Computed values

Task: estimate the mBEEF result for monoclinic GdGa₃O₆ (C2/m, #12) (remark: doubtful: it includes the strain energy of another functional's geometry).
Answer: Ga₂O₃–Gd₂O₃ mixing energy (C2/m endmembers as reference) 57.33 meV atom⁻¹